r2SCAN+rVV10 run on free-standing 1H-WS2 monolayer with one top-face S monovacancy and a single Si atom on the sheet, where it lands from below finished: net spin magnetisation = 0.00 μB
DFT-HSE06 run on O vacancy with added S near the amorphous HfO2/amorphous SiO2 interface, 1.2 Å into the amorphous HfO2 from interface 1 (remark: one site in one model; the passivant doesn't stay bonded at the defect) finished: net spin polarization N↑ − N↓ in charge state +6 = 0.00 μB, closest-neighbor bond length of the S atom, to O, charge state +6 = 1.507 Å, intrinsic atomic orbital (IAO) partial charge of S in charge state +6 = 1.73 e